First-principles data

## ordered PbGe$_{0.5}$Sn$_{0.5}$ in R3m, #160, Sb$_{Ge}$ defect, 14.3% Sb-doped
PBEsol results
DOS within ~0.4 eV of E$_{F}$: 0.230 states/eV per atom

## TaW$_{6}$Mo in R-3m, #166, neutral Mo$_{W}$ defect (next to 3 Mo, 1 Ta and 4 W), simulation box of 32 atoms
BLYP results
DOS within ~0.4 eV of E$_{F}$: 0.433 states/eV per atom

## ordered Zr$_{0.75}$Ti$_{0.25}$N in P4/mmm, #123, P$_{N}$ defect (next to 1 Ti and 5 Zr), on 1 of 16 sublattice sites
r²SCAN results
DOS within ~0.4 eV of E$_{F}$: 0.387 states/eV per atom

## Hf2CSn MAX phase in P63/mmc, neutral Sn vacancy, 32-atom cell
PBE results
remark: doubtful
DOS within ~0.4 eV of E$_{F}$: 0.414 states/eV per atom

## B1 indium(III) nitride
PBEsol+D3(BJ) results
remark: doubtful
DOS within ~0.4 eV of E$_{F}$: 0.043 states/eV per atom

## NiCo2Ge2 in P3m1, neutral B interstitial, 30-atom cell
LDA results
DOS within ~0.4 eV of E$_{F}$: 0.787 states/eV per atom

## Pt$_{2}$ZnCoO$_{4}$ in P2/m, #10, P$_{O}$ defect (next to 1 Co, 1 Pt and 2 Zn), on 1 of 16 sublattice sites
r²SCAN results
remark: doubtful
DOS within ~0.4 eV of E$_{F}$: 0.384 states/eV per atom

## Ti$_{2}$PdNiSi$_{4}$ in Pm, #6
r²SCAN results
DOS within ~0.4 eV of E$_{F}$: 0.365 states/eV per atom

## HfIr$_{3}$CoRh$_{2}$As$_{4}$ in Pm, #6
PBE results
DOS within ~0.4 eV of E$_{F}$: 0.564 states/eV per atom
ΔE$_{mix}$ vs. Amm2 HfIr$_{3}$Rh$_{3}$As$_{4}$ and Amm2 HfIr$_{3}$Co$_{3}$As$_{4}$: 7.427 meV/atom

## WGeSi in I4mm, #107
revTPSS results
DOS within ~0.4 eV of E$_{F}$: 0.182 states/eV per atom

## NbWMo$_{2}$Se$_{8}$ in P-6m2, #187, As$_{Se}$ defect (site 4 of 4), on 1 of 24 sublattice sites
LDA results
DOS within ~0.4 eV of E$_{F}$: 0.352 states/eV per atom

## CdPbSe2 in P4/mmm
optB88-vdW results
DOS within ~0.4 eV of E$_{F}$: 0.164 states/eV per atom
VRH shear modulus G: 25.10 GPa
E$_{Hill}$: 64.47 GPa
ΔE$_{mix}$ vs. Fm-3m PbSe and Fm-3m CdSe: 60.20 meV/atom
Poisson's ratio from the Hill-averaged bulk and shear moduli: 0.284
longitudinal sound speed in the polycrystalline material: 3.407 km s⁻¹

## Sn3Ge2C3 in Cmm2
PBEsol results
DOS within ~0.4 eV of E$_{F}$: 0.336 states/eV per atom

## alpha-Sn in Fd-3m
r²SCAN results
DOS within ~0.4 eV of E$_{F}$: 0.055 states/eV per atom

## θ-tantalum mononitride in P-6m2, #187, neutral H$_{i}$ defect, simulation box of 36 atoms
PBE results
DOS within ~0.4 eV of E$_{F}$: 0.072 states/eV per atom

## NaTiNBr in R3m, S substituting for Br, 14.3% S
PBEsol results
DOS within ~0.4 eV of E$_{F}$: 0.429 states/eV per atom
spin polarization around the Fermi energy: 9.47 %
M$_{tot}$ per cell: 1.326 Bohr magnetons
highest spin magnetic moment among all atomic sites: 0.250 Bohr magnetons